Formula & Symmetry & Case & Method & Remark & Result \\
\hline
gas-phase reaction Pt(PMe3)3 → Pt(PMe3)2 + PMe3 & - & - & a collision-limit estimate on PBE0-D3(BJ) & not checked against measurements & log10(k∞,max/s⁻¹) at 200 °C 6.1; log10(k∞,max/s⁻¹) at 300 °C 8.2; log10(k∞,max/s⁻¹) at 400 °C 9.7 \\
PbTaS₂ & #194 & r2SCAN lattice parameters and atomic positions & r2SCAN + Boltzmann transport with a constant mean free path & this method missed its lab check; may not be converged; so anisotropic that a polycrystal's value can lie far from the mean & 295 K ordinary Hall coeff. (low field, B along a, − for electrons, + for holes) 10.3 ×10⁻¹⁰ m³/C; 295 K low-field ordinary Hall coefficient (B along c, electrons negative, holes positive) 6.41 ×10⁻¹⁰ m³/C; directional mean of the ordinary Hall coefficient for ω_cτ ≪ 1 at 295 K (R_H < 0 for electrons) 9.02 ×10⁻¹⁰ m³/C \\
Σ19(116)[1-10] symmetric tilt GB in bcc W & - & - & RPBE & the same calculation in r2SCAN missed its lab check & E_GB 2.435 J m⁻² \\
wurtzite GaN & #186 & H interstitial defect (Hᵢ), lowest-energy structure on the migration pathway & r²SCAN & a rival form or path lies close; not checked against measurements & P_min (q = +1, E_F at VBM), lowest principal value of the elastic dipole tensor P_ij (P > 0 for expansion) 8.3 eV; P_2 (principal elastic dipole components ordered P_1 ≤ P_2 ≤ P_3, positive = expansive), q = +1, E_F = E_VBM 8.3 eV; elastic dipole tensor, max. principal value (q = +1, E_F at VBM, > 0 for expansion) 9.6 eV \\
Pd & #225 & sheared along [1-10] on (111), cell otherwise free to relax & GGA-PBEsol & not checked against measurements & engineering shear strain γ_m corresponding to the stress maximum 16.5 % \\
diamond cubic Si & - & vanadium interstitial defect, charge +1, spin 2, about D2d symmetry, nucleus: V with 10 Si at 2.47 to 2.75 Å, part of the defect and with the most spin & PBEsol on HSE06 geometries & the ground state is unsure; not a gapped ground state in this method & N↑ − N↓ in the atom's Voronoi cell 2.030 electrons \\
InAs & #216 & Te substituting for As at an intrinsic stacking fault (ISF) on (111), defect charge of +1 & HSE06 on r2SCAN geometries (VASP) & not checked against measurements; uncertain by about 0.005 eV from the potential step across the fault & dopant segregation energy at the site closest to the fault plane, taken from the side of the polar fault with the lower dopant energy, negative values meaning segregation is favored 0.000 eV; dopant segregation energy at the most favorable site near the fault, taken from the side of the polar fault with the lower dopant energy, negative values meaning segregation is favored -0.009 eV \\
the gas-phase dissociative ionization e⁻ + Sn(OH)(Me-amd) → Sn(OH) + Me-amd⁺ (rearranged) + 2 e⁻ & - & Me-amd: N,N'-dimethylacetamidinato & r2SCAN-D4//ωB97X-D3(BJ) & not checked against measurements & thermochemical reaction threshold ΔE(0 K) 11.61 eV \\
gaseous Sn(SH)3⁺ & - & singlet, cation of: tris(sulfanyl)tin & ωB97X-D3(BJ) & - & zero point energy (ZPE) 0.794 eV; lowest harmonic frequency 94 cm^-1; max. harmonic vib. freq. 2725 cm^-1 \\
Al–Ge pair (neutral atoms, isolated) & - & zero of energy at infinitely separated atoms, lowest electronic state obtained & scalar-relativistic CCSD(T) & not checked against measurements & E_int at R = 0.5 Å 828.8 eV; E_int at R = 0.6 Å 486.2 eV; E_int at R = 0.7 Å 281.8 eV; E_int at R = 0.8 Å 166.0 eV; E_int at R = 0.9 Å 102.2 eV; E_int at R = 1 Å 65.85 eV \\
w-Al₀.₇₅Sc₀.₂₅N:Ga with Ga at 16.7% of cation sites & - & (0001)-oriented film at +1% biaxial strain, single Al₂₈Sc₁₂Ga₈N₄₈ special quasirandom structure, monodomain & GGA-PBEsol & the same calculation in r2SCAN+rVV10 missed its lab check & piezoelectric modulus d33,f of a laterally clamped film along the surface normal 11.22 pm/V \\
monoclinic HfO₂ & - & complex formed by the Hf vacancy and a Si-for-Hf substitution (V_{Hf}–Si_{Hf}), charge -3, spin 1/2, about C1 symmetry, nucleus: O with 4 Hf at 2.13 to 2.24 Å, 2.75 Å from the atom with the most spin & r2SCAN on HSE06 geometries & in a test radical the isotropic part was over 25% off the all-electron value & ¹⁷O A_iso -4.09 MHz; oxygen-17 anisotropic hyperfine constant b, defined by A∥ = a + 2b -3.48 MHz \\
SiO₂(101) surface (α-cristobalite) bearing 4.9 OH/nm² as single silanols & - & reaction O-H* + AlCl3 → O-AlCl2* + HCl (first ligand exchange), 1.63 nm² slab cell & RPBE//r2SCAN+rVV10 & r2SCAN+rVV10 missed its lab check on barriers; a lower path may exist & E_a from the adsorbed state 0.73 eV; energy of the transition state above the separated reactants -0.12 eV; reverse activation energy from the adsorbed products 0.46 eV; overall energy barrier including desorption (largest rise from any state to a later one) 0.80 eV \\
amorphous In-Ga-Zn oxide (In:Ga:Zn = 5:1:3) & - & O atom (bonded to 2 In and 1 Ga at 1.84 to 2.11 Å), defect-free, quenched sample 4 & r²SCAN & such values missed their lab check; a learned potential made the glass & ¹⁷O quadrupolar coupling constant C_Q 4.46 MHz; η (EFG) 0.56 \\
the gas-phase reaction SiH3(NMe2) → SiH2 + HNMe2 & - & - & transition-state theory on ωB97M(2)//PBE0-D3(BJ) & not checked against measurements & log10 k∞ (s⁻¹) at 200 °C -17.7; log10 k∞ (s⁻¹) at 300 °C -12.2; log10 k∞ (s⁻¹) at 400 °C -8.4 \\
AlMe2Cl adsorbed on hydroxylated hexagonal La2O3(0001), with 10.0 OH per nm² & - & undissociated, 0.83 molecules/nm² & r2SCAN+rVV10 & not checked against measurements; one of several forms of this termination; counts from the monomer, though the vapour can be largely dimers; the surface is metastable, as it has a lower form & adsorption energy, negative when adsorption is favourable -2.82 eV \\